Computed values

a-InZnO (In:Zn = 2:1), O atom (bonded to 3 In and 1 Zn at 2.09 to 2.33 Å), pristine, quenched model 8 by HSE06 on r2SCAN geometries (remark: such values missed their lab check; a learned potential made the glass) => quadrupole coupling C_Q of ¹⁷O -3.37 MHz
the gas-phase dissociative electron attachment e⁻ + La(NCO)3 → La(NCO)2⁻ + NCO by CCSD(T)//ωB97X-D3(BJ) (remark: not checked against measurements) => thermochemical threshold energy at 0 K 3.66 eV
the reaction CH3CH2I* → CH3CHI* + H* on Ir(111) precovered with 1.9 (MeCp) per nm², 1.61 nm² cell by optB88-vdW//rev-vdW-DF2 (remark: the same calculation in rev-vdW-DF2 missed its lab check on clean surfaces' barriers; the barrier may be too high, as the path starts above the reactants' lowest state; any barrier to entering the layer is left out) => energy of the transition state relative to the gas-phase reactant 0.10 eV
an O vacancy near the interface of nitrided SiO2 on 4H-SiC(11-20), 2.0 Å into the amorphous SiO2 from interface 1, at a site bonded to 2 Si by HISS (remark: one site in one model; shallow levels aren't counted) => stable charge with the Fermi level at the VBM of 4H-SiC 2 e, stable charge with the Fermi level at the CBM of 4H-SiC 0.00 e
hydroxylated monoclinic HfO2(-111), with 2.3 terminal OH and 2.3 bridging OH per nm², C atom (in C10H14IrO4; bonded to 3 H and C; one of 4 alike) of the adsorbed product of the step O-H* + Ir(acac)3 → O-Ir(acac)2* + Hacac, coverage 0.76 per nm² by r2SCAN+rVV10 (remark: the product may have lower forms) => bond length C-H 1.09 Å, bond length C-C 1.50 Å, height above the adsorbate-free surface's top heavy atom 1.9 Å
reaction SiF3-OZr(OH)3 + HF (aqueous Si–O cleavage, Zr silicate cluster model), 3 additional explicit water molecules, 1 M etchant, associative mechanism by PBE0-D3(BJ)/SMD//B3LYP-D4 (remark: this method missed its lab check; includes the metal's uptake of water; the metal may hold too few waters; forms with a further bridge, which can be much lower, were left out) => Gibbs energy of the third intermediate relative to the separated reactants (adduct, 25 °C) -31.6 kJ/mol, Gibbs energy of the fourth intermediate relative to the separated reactants (adduct, 25 °C) -27.8 kJ/mol, Gibbs energy of the fifth transition state relative to the separated reactants (Si-O breaks, 25 °C) -6.7 kJ/mol, Gibbs energy of the product complex relative to the separated reactants (25 °C) -31.9 kJ/mol
Ca-Hf co-doped h-BN-like AlN (16.7% Ca, 16.7% Hf of cation sites), constrained to be planar, ε_xx = ε_yy = -1% referred to the wurtzite phase's (0001) plane, one SQS realization, Al32Ca8Hf8N48 by HSE06 on r2SCAN+rVV10 geometries (remark: not checked against measurements) => energy relative to the wurtzite film 375.5 meV per formula unit
(0001)-oriented fluorinated α-Al2O3 with a bridging-F coverage of 15.3 nm⁻², recoil ejection of Al from the surface, kick along the outward normal to the Al atom, which has 6 Al-O bonds to the surface and lies 2.89 Å below the highest atom, 1.37 nm² cell at 0 K, one trajectory after a recoil of 16.96 eV, the departing fragment being the kicked atoms with any ligands that hung on them, less any that have broken away by r2SCAN molecular dynamics => greatest force pulling the departing fragment back 7.33 eV/Å, rise of the departing fragment at the greatest force 2.59 Å
interstitial H in the Si3N4/Si(111) interface region, 0.6 Å inside a-Si3N4 from interface 1, coordinated by 1 N (q = +1) or 1 Si (q = -1) by HISS (remark: one site in one model; a metastable level in HSE06; its rebonding leaves an atom further out short of a bond; the same calculation in HSE06 missed its lab check) => transition level above valence band of Si (0/-1) 0.42 eV
ZB GaAs, Be-vacancy pair (BeGa–VAs), charge -1, spin 1/2, about Cs symmetry, nucleus: As with 4 Ga at 2.44 to 2.52 Å, 5.95 Å from the atom with the most spin, mean of 2 alike by r2SCAN on HSE06 geometries (remark: this charge is never the stable one; the isotropic part lacks core polarization; in a test radical the isotropic part was over 25% off the all-electron value) => isotropic ⁷⁵As hyperfine coupling a 122 MHz, axial ⁷⁵As hyperfine coupling b (A∥ = a + 2b) 7.89 MHz
cubic Y2O3, F-vacancy pair (FO–VO), charge 0, spin 1/2, about C1 symmetry, nucleus: Y with 6 O at 2.24 to 2.36 Å, 3.76 Å from the atom with the most spin by hybrid DFT (HSE06) (remark: hardly checked against measurements for such a metal; the orbital term is left out, and may be large; the isotropic part lacks core polarization) => principal ⁸⁹Y hyperfine value (smallest in size) -8.93 MHz, principal ⁸⁹Y hyperfine value (middle in size) -9.96 MHz, principal ⁸⁹Y hyperfine value (largest in size) -15.5 MHz
BiSbTe3 in P2/m, As on Sb's site, an ordered alloy by DD-RSH-CAM => distance from the As atom to its nearest neighbour, Te (charge 0) 2.75 Å, displacement of the As atom from the lattice site (charge 0) 0.02 Å
a-GaZnO (Ga:Zn = 5:1), O atom (bonded to 3 Ga; 3.97 Å from the defect) at interstitial H (charge +1; as a hydroxyl; nearest metals Ga at 2.4 Å, Ga at 2.5 Å, Ga at 2.7 Å, Ga at 3.1 Å and Ga at 3.4 Å) by LAK on r2SCAN geometries (remark: such values missed their lab check; a learned potential made the glass; includes a lasting rearrangement of the glass) => quadrupole coupling C_Q of ¹⁷O 4.33 MHz
amorphous mixed oxide of indium, gallium and zinc in the atomic proportions 1:1:2, O atom (bonded to 4 Zn; 3.55 Å from the defect) at interstitial H (charge -1; as a hydroxyl; nearest metals Zn at 2.5 Å, Ga at 2.5 Å, Zn at 2.6 Å, Ga at 2.7 Å and Zn at 2.8 Å) by DFT (r2SCAN) (remark: such values missed their lab check; a learned potential made the glass; metals trap two of the electrons, and in HSE06 such forms are almost never as stable as charge +1; includes a lasting rearrangement of the glass) => quadrupole coupling C_Q of ¹⁷O 2.29 MHz, field-gradient asymmetry η 0.33
V_O near the SiO2/Si0.5Ge0.5(001) interface, Si0.5Ge0.5 strained to Si, 0.1 Å into the amorphous SiO2 from interface 1, total charge +1, reaction: among the atoms of Si-H-Si, a step that breaks Si-H and forms Si-Si and O-H by HSE06 + transition-state theory with a kT/h prefactor (remark: one path at one site in one model; a more direct path may be much lower; more than one step, with one saddle converged; not checked against measurements) => log10 of the zero-point-corrected forward rate per second (at 125 °C) -9.3, log10 of the zero-point-corrected forward rate per second (at 400 °C) 0.0, log10 of the zero-point-corrected reverse rate per second (at 125 °C) 1.1, log10 of the zero-point-corrected reverse rate per second (at 400 °C) 6.1
amorphous In-Ga oxide (In:Ga = 3:1), Ga atom (bonded to 4 O; 3.98 Å from the defect) at an O vacancy holding one H (charge +1; as H on metal; the missing O was bonded to 4 In; nearest metals In at 2.0 Å, In at 2.2 Å, In at 2.4 Å, In at 2.6 Å and In at 3.3 Å) by DFT (r2SCAN) (remark: such values missed their lab check; a learned potential made the glass; the sign means little, as η is near 1) => quadrupole coupling C_Q of ⁷¹Ga -11.9 MHz, field-gradient asymmetry η 0.95
Si(100)-(2×1):F with one F per dimer atom, etch step F2(g) → F (on a further Si) + F (on the site's own Si), with the surface's Si-Si (the named bond) parted (the first reaction of F2 near the Si-Si back bond of (*O)(*Si)(*SiF)SiF; O inserted in one of its back bonds), lateral cell size: 1.18 nm² by r2SCAN+rVV10 => zero-point correction to the adsorption energy before reaction 0.01 eV, zero-point correction to the reaction energy (from the separated reactants to the product) 0.04 eV
hexagonal La2O3 in P-3m1, N on O's site next to interstitial H, charge +1, spin 1/2, on the O site with 6 La at a mean 2.73 Å, about C1 symmetry, nucleus: La with 6 O at 2.32 to 2.76 Å and 1 N at 2.80 Å, 2.8 Å from the atom with the most spin by r2SCAN on HSE06 geometries (remark: this charge is never the stable one; the isotropic part lacks core polarization) => isotropic ¹³⁹La hyperfine coupling a -17.9 MHz, axial ¹³⁹La hyperfine coupling b (A∥ = a + 2b) -1.24 MHz
α-cristobalite SiO2(101) with 4.9 single silanols per nm², reaction O-H* + SbBr3 → O-SbBr2* + HBr (first ligand exchange), 1.63 nm² cell by ωB97M-V//r2SCAN+rVV10 (remark: r2SCAN+rVV10 missed its lab check on barriers; a higher saddle may lie on the way) => activation barrier (from the adsorbed state) 0.92 eV, transition-state energy (relative to the separated reactants) 0.20 eV, reverse barrier (from the adsorbed products) 0.42 eV, overall barrier (largest rise from any state to a later one, desorption included) 0.99 eV
nickel silicide Ni2Si in Pnma, freestanding 0.81-nm-diameter nanowire oriented along the [100] direction, longitudinal transport at 300 K, one 24-atom Ni16Si8 unit per period by PBEsol on rescaled r2SCAN geometries (remark: not checked against measurements; partly reconstructed from the ideal cut; very sensitive to the Fermi level) => ballistic conductance 2.46 G₀, ballistic conductance per cross-sectional area 0.369 ×10¹⁵ S/m², ratio to the bulk's ballistic conductance per area 0.538, ratio to the bulk's conductivity (at the same constant relaxation time) 0.302
H atom adsorbed on Rh(111) at a F precoverage of 9.9 nm⁻², periodic surface cell of 1.01 square nanometres by rev-vdW-DF2 => net Bader charge on the adsorbate -0.09 e, work function change on adsorption 0.07 eV, highest harmonic wavenumber of the adsorbate 1147 cm-1
one Si atom on free-standing monolayer h-BN with a single B vacancy whose 3 rim atoms are replaced by O by transition-state theory on RPBE-D3(0) on r2SCAN+rVV10 geometries (remark: not checked against measurements; bonds of the sheet break open; the atom probably desorbs more easily than it passes; rough, by a factor of ten or more; no tunnelling) => log10 of the rate of crossing the barrier through the sheet in s⁻¹ (from where it lands, 25 °C) -24.8, log10 of the rate of crossing the barrier through the sheet in s⁻¹ (from where it lands, 400 °C) -4.0
antiparallel-stacked InS bilayer (GaSe structure) in AbbA/CbbC stacking, anion positions in capital letters, lowest atomic plane first by DFT (LDA) (remark: not checked against measurements) => valence band maximum relative to the vacuum above -6.207 eV, conduction band minimum relative to the vacuum above -4.838 eV
zinc oxide ZnO in P63mc, wurtzite, [2-1-10] tension under constant 2 GPa hydrostatic tensile stress, other stress components relaxed, stress and strain relative to the hydrostatic state by DFT (r2SCAN) => transverse strain (perpendicular to the load and to [0001], at 1% tensile strain) -0.5 %, transverse strain (perpendicular to the load and to [0001], at 2.5% tensile strain) -1.2 %, transverse strain (perpendicular to the load and to [0001], at 5% tensile strain) -2.4 %, transverse strain (perpendicular to the load and to [0001], at 7.5% tensile strain) -3.5 %, transverse strain (perpendicular to the load and to [0001], at 10% tensile strain) -4.8 %, transverse strain (perpendicular to the load and to [0001], at 12.5% tensile strain) -6.2 %
titanium silicide TiSi2 in Cmcm, bound C–vacancy pair, with the vacancy on the Ti site, by DFT (r2SCAN) (remark: not checked against measurements) => log10 of the vacancies per host atom needed to trap half of the C (100 °C) -8.7, log10 of the vacancies per host atom needed to trap half of the C (400 °C) -5.0, log10 of the vacancies per host atom needed to trap half of the C (800 °C) -3.2
AlN(0001) surface with three F atoms per four surface Al atoms, C atom (bonded to H and 2 C) of intact adsorbed acetylacetone (enol), adsorbate coverage of 1.00 per nm² by PBEsol ΔSCF on r2SCAN+rVV10 geometries (remark: not checked against measurements; the slab has an unscreened polarization field; a bond of the surface opens) => core-level C 1s binding-energy shift (relative to C bonded to H and 2 C in gaseous Hacac) 0.68 eV
4H-SiC in P63mc, Mg on Si's site next to interstitial O, 4H polytype, charge -2, on the Si site with 4 C at 1.88 to 1.89 Å and the C site with 4 Si at 1.88 to 1.90 Å, atom: Mg with 1 O at 1.89 Å and 4 C at 2.06 to 2.18 Å, part of the defect by HSE06 ΔSCF on r2SCAN geometries (remark: such values missed their lab check, which had only other elements; the frozen core may make Mg's shifts 10 to 20% too large) => core-level Mg 2p binding-energy shift (relative to Mg on Si's site at charge -2) 0.23 eV
glassy In2O3, O atom (bonded to 3 In; 3.48 Å from the defect) at an O vacancy holding two H (charge 0; as two H on metals; the missing O was bonded to 3 In; nearest metals In at 2.2 Å, In at 2.3 Å, In at 2.4 Å, In at 3.2 Å and In at 3.2 Å) by DFT (r2SCAN) (remark: such values missed their lab check; a learned potential made the glass; the sign means little, as η is near 1) => quadrupole coupling C_Q of ¹⁷O 3.14 MHz, field-gradient asymmetry η 0.92
AlCl3/Al-terminated Al3Ta(110) with an I precoverage of 5.7 nm⁻², periodic surface cell of 1.4 square nanometres by rev-vdW-DF2 (remark: this method missed its lab check on clean surfaces) => adsorption energy (negative if bound) -1.11 eV
monoclinic ZrO2 in P21/c, Ge on Zr's site next to Hf on Zr's site, charge -1, spin 1/2, about C1 symmetry, nucleus: Ge with 3 O at 1.84 to 1.87 Å, part of the defect and with the most spin by PBEsol on HSE06 geometries (remark: this charge is never the stable one; the isotropic part lacks core polarization) => isotropic ⁷³Ge hyperfine coupling a -950 MHz, axial ⁷³Ge hyperfine coupling b (A∥ = a + 2b) -12.9 MHz
Pd(111) slab, initially bare, with O surface coverage of 7.6 atoms per square nanometre, in-plane supercell area: 0.79 nm2 by RPBE//r2SCAN+rVV10 (remark: a rebuilt layer, which a real surface needn't reach; its electronic state is in doubt; r2SCAN+rVV10 missed its lab check on level shifts; r2SCAN+rVV10's magnetism here may be an artefact) => work function 5.75 eV, change in work function from the unmodified surface 0.72 eV
the gas-phase oxidative addition MoCp2 + N2H4 → Mo(NH2)2Cp2 by ωB97X-D3(BJ) => reaction entropy at 298 K and 1 bar -189.3 J/(mol K), zero-point contribution to the reaction enthalpy 7.2 kJ/mol